DFT results

Calculations on Y6Ru5Pt (Immm, No. 71) with DFT-r2SCAN yield a plasma frequency of 5.60 eV, a rms Fermi velocity of 6.96 ×10⁵ m/s, a resistivity times mean free path of 11.2 ×10⁻¹⁶ Ω m², a lowest plasma frequency of 5.11 eV, a highest plasma frequency of 6.10 eV and a resistivity times mean free path along best axis of 9.35 ×10⁻¹⁶ Ω m².

Calculations on YAg6Si2 (P4/mmm, No. 123) with DFT-r2SCAN yield a plasma frequency of 5.09 eV, a rms Fermi velocity of 7.46 ×10⁵ m/s, a resistivity times mean free path of 15.0 ×10⁻¹⁶ Ω m², a lowest plasma frequency of 4.90 eV, a highest plasma frequency of 5.46 eV and a resistivity times mean free path along best axis of 13.3 ×10⁻¹⁶ Ω m².

Calculations on Ba2AlIr3O12 (R-3m, No. 166) with DFT-r2SCAN yield a plasma frequency of 0.38 eV, a rms Fermi velocity of 1.03 ×10⁵ m/s, a resistivity times mean free path of 402 ×10⁻¹⁶ Ω m², a lowest plasma frequency of 0.13 eV, a highest plasma frequency of 0.46 eV and a resistivity times mean free path along best axis of 288 ×10⁻¹⁶ Ω m².

With DFT-r2SCAN, we obtain for Cu5As (Cmme, No. 67) a plasma frequency of 4.83 eV, a rms Fermi velocity of 6.11 ×10⁵ m/s, a resistivity times mean free path of 14.1 ×10⁻¹⁶ Ω m², a lowest plasma frequency of 4.66 eV, a highest plasma frequency of 5.01 eV and a resistivity times mean free path along best axis of 13.1 ×10⁻¹⁶ Ω m².